| crystal | space group | functional | result |
|---|---|---|---|
| tetragonal Al3C4Y5 | P4/mbm, tetragonal | r²SCAN | 298 K rms displacement ⟨u_c²⟩^(1/2) of yttrium atoms 0.065 angstrom; rms displacement of Y perpendicular to c at 298 K 0.069 angstrom; 298 K rms displacement ⟨u_c²⟩^(1/2) of aluminum atoms 0.078 angstrom; rms displacement of Al perpendicular to c at 298 K 0.082 angstrom; 298 K rms displacement ⟨u_c²⟩^(1/2) of carbon atoms 0.069 angstrom; rms displacement of C perpendicular to c at 298 K 0.078 angstrom |
| tetragonal As4BeGe2Zn | I-42m, tetragonal | r²SCAN | 298 K rms displacement ⟨u_c²⟩^(1/2) of arsenic atoms 0.081 angstrom; rms displacement of As perpendicular to c at 298 K 0.082 angstrom |
| monoclinic Ca2O5Te | C2/c, monoclinic | r²SCAN | rms displacement of O along the a axis at 298 K 0.090 angstrom; rms displacement u_rms of O along [010] at T = 298 K 0.081 angstrom; 298 K rms displacement ⟨u_c²⟩^(1/2) of oxygen atoms 0.085 angstrom |
| tetragonal sodium tetrasulfide (NaS2) | I-42d, tetragonal | r²SCAN | 298 K rms displacement ⟨u_c²⟩^(1/2) of sodium atoms 0.191 angstrom; rms displacement of Na perpendicular to c at 298 K 0.180 angstrom; 298 K rms displacement ⟨u_c²⟩^(1/2) of sulfur atoms 0.156 angstrom; rms displacement of S perpendicular to c at 298 K 0.153 angstrom |
| Li3Sr2C6O6N6F | P63/m | r²SCAN | 298 K rms displacement ⟨u_c²⟩^(1/2) of lithium atoms 0.131 angstrom; rms displacement of Li perpendicular to c at 298 K 0.118 angstrom; 298 K rms displacement ⟨u_c²⟩^(1/2) of strontium atoms 0.094 angstrom; rms displacement of Sr perpendicular to c at 298 K 0.097 angstrom; 298 K rms displacement ⟨u_c²⟩^(1/2) of carbon atoms 0.092 angstrom; rms displacement of C perpendicular to c at 298 K 0.080 angstrom |
| monoclinic O7P2Rb2Sr | C2/c, monoclinic | r²SCAN | rms displacement of Rb along the a axis at 298 K 0.128 angstrom; rms displacement u_rms of Rb along [010] at T = 298 K 0.112 angstrom; 298 K rms displacement ⟨u_c²⟩^(1/2) of rubidium atoms 0.176 angstrom; rms displacement of Sr along the a axis at 298 K 0.092 angstrom; rms displacement u_rms of Sr along [010] at T = 298 K 0.094 angstrom; 298 K rms displacement ⟨u_c²⟩^(1/2) of strontium atoms 0.094 angstrom |
| tetragonal Ga2GeMgN4 | I-42m, tetragonal | r²SCAN | 298 K rms displacement ⟨u_c²⟩^(1/2) of nitrogen atoms 0.065 angstrom; rms displacement of N perpendicular to c at 298 K 0.063 angstrom |
| monoclinic BaCaF7Ga | P2/c, monoclinic | r²SCAN | rms displacement of Ba along the a axis at 298 K 0.102 angstrom; rms displacement u_rms of Ba along [010] at T = 298 K 0.105 angstrom; 298 K rms displacement ⟨u_c²⟩^(1/2) of barium atoms 0.090 angstrom; rms displacement of Ca along the a axis at 298 K 0.086 angstrom; rms displacement u_rms of Ca along [010] at T = 298 K 0.087 angstrom; 298 K rms displacement ⟨u_c²⟩^(1/2) of calcium atoms 0.089 angstrom |
| monoclinic B2Ba2CaO6 | C2/m, monoclinic | r²SCAN | rms displacement of B along the a axis at 298 K 0.077 angstrom; rms displacement u_rms of B along [010] at T = 298 K 0.079 angstrom; 298 K rms displacement ⟨u_c²⟩^(1/2) of boron atoms 0.087 angstrom; rms displacement of O along the a axis at 298 K 0.088 angstrom; rms displacement u_rms of O along [010] at T = 298 K 0.089 angstrom; 298 K rms displacement ⟨u_c²⟩^(1/2) of oxygen atoms 0.123 angstrom |
| orthorhombic Al2Ge2Sr3 | Immm, orthorhombic | r²SCAN | rms displacement of Sr along the a axis at 298 K 0.101 angstrom; rms displacement u_rms of Sr along [010] at T = 298 K 0.102 angstrom; 298 K rms displacement ⟨u_c²⟩^(1/2) of strontium atoms 0.103 angstrom; rms displacement of Al along the a axis at 298 K 0.091 angstrom; rms displacement u_rms of Al along [010] at T = 298 K 0.118 angstrom; 298 K rms displacement ⟨u_c²⟩^(1/2) of aluminum atoms 0.088 angstrom |
| MnGaAlSe4 | I-4 | r²SCAN+rVV10 | 298 K rms displacement ⟨u_c²⟩^(1/2) of manganese atoms 0.126 angstrom; rms displacement of Mn perpendicular to c at 298 K 0.113 angstrom; 298 K rms displacement ⟨u_c²⟩^(1/2) of gallium atoms 0.099 angstrom; rms displacement of Ga perpendicular to c at 298 K 0.112 angstrom; 298 K rms displacement ⟨u_c²⟩^(1/2) of aluminum atoms 0.102 angstrom; rms displacement of Al perpendicular to c at 298 K 0.102 angstrom |
| monoclinic NiRuSe4 | P2_1/c, monoclinic | r²SCAN | rms displacement of Se along the a axis at 298 K 0.066 angstrom; rms displacement u_rms of Se along [010] at T = 298 K 0.066 angstrom; 298 K rms displacement ⟨u_c²⟩^(1/2) of selenium atoms 0.066 angstrom |